Calculated properties

compound, symmetry, functional, result
Ba4CoI2O12, R-3m, r2SCAN shifted to the HSE06 gap, RI (long-wavelength limit) 1.95; electronic contribution to the dielectric constant 3.82; refractive index at a wavelength of 589 nm 1.99; long-wavelength birefringence 0.036; birefringence at 589 nm 0.040; Abbe value 32
MnFeO(BO3), Pnma, r2SCAN+U shifted to the HSE06 gap, RI (long-wavelength limit) 2.12; electronic contribution to the dielectric constant 4.49; refractive index at a wavelength of 589 nm 2.51; long-wavelength birefringence 0.112; birefringence at 589 nm 0.287; direct optical absorption onset E_onset at 1 μm⁻¹ 1.84 eV
NbVCo2Ge2, Pm, r2SCAN shifted to the HSE06 gap, RI (long-wavelength limit) 4.42; electronic contribution to the dielectric constant 19.5; refractive index at a wavelength of 589 nm 6.02; long-wavelength birefringence 0.014; birefringence at 589 nm 0.138; direct optical absorption onset E_onset at 1 μm⁻¹ 2.06 eV
K2InCl3, Pmmn, r2SCAN+rVV10 shifted to the HSE06 gap, RI (long-wavelength limit) 1.81; electronic contribution to the dielectric constant 3.27; refractive index at a wavelength of 589 nm 1.87; long-wavelength birefringence 0.049; birefringence at 589 nm 0.072; Abbe value 16
C7H8N4, P2_12_12, r2SCAN+rVV10 shifted to the HSE06 gap, RI (long-wavelength limit) 1.73; electronic contribution to the dielectric constant 2.98; refractive index at a wavelength of 589 nm 1.76; long-wavelength birefringence 0.193; birefringence at 589 nm 0.211; Abbe value 36
RbZn4Sb3O12, R3, r2SCAN shifted to the HSE06 gap, RI (long-wavelength limit) 1.88; electronic contribution to the dielectric constant 3.52; refractive index at a wavelength of 589 nm 1.91; long-wavelength birefringence 0.002; birefringence at 589 nm 0.002; Abbe value 32
ordered K0.5Na0.5I, R-3m, r2SCAN shifted to the HSE06 gap + SOC, RI (long-wavelength limit) 1.79; electronic contribution to the dielectric constant 3.19; refractive index at a wavelength of 589 nm 1.83; long-wavelength birefringence 0.003; birefringence at 589 nm 0.004; Abbe value 25
Cs2Cd3F8, C2/m, r2SCAN shifted to the HSE06 gap, RI (long-wavelength limit) 1.47; electronic contribution to the dielectric constant 2.17; refractive index at a wavelength of 589 nm 1.48; long-wavelength birefringence 0.012; birefringence at 589 nm 0.013; Abbe value 69